First-principles data

VCo3Si8 (Cmmm) was studied in PET-OMat-S (machine-learned potential) (remark: doubtful: it relaxed to a cell whose proportions differ from the given one's by over 8%), where its ΔE_f equals -0.27 eV atom⁻¹. PbSiC2 (P3m1) (P3m1 chemical order, 25% hetero-pairs) was studied in DFT-PBE, where its ΔE_f equals 0.86 eV atom⁻¹. Sr2Fe2OS2F2 (I4/mmm) (FM ordering) was studied in LAK (remark: doubtful: it includes the strain energy of another functional's geometry), where its ΔE_f equals -2.45 eV atom⁻¹. Within MS2, Sn4S2SeTe (C2/m) (remark: doubtful: it includes the strain energy of another functional's geometry) is found to have a ΔE_f of -0.34 eV atom⁻¹. PdFePtNi9 (P4mm) was studied in DFT-PBEsol (remark: doubtful: it includes the strain energy of another functional's geometry), where its ΔE_f equals -0.03 eV atom⁻¹. Within DFT-PBEsol, ZrN (P6_3/mmc) is found to have a ΔE_f of -1.92 eV atom⁻¹. In the lab, ZrN (B1, Fm-3m) shows a formation enthalpy of -365.5 kJ/mol. PtNi3 (P2/m) was studied in MACE-MPA-0 (machine-learned potential), where its ΔE_f equals 0.06 eV atom⁻¹. InScO3 (P3m1) was studied in DFT-PBEsol, where its ΔE_f equals -2.54 eV atom⁻¹.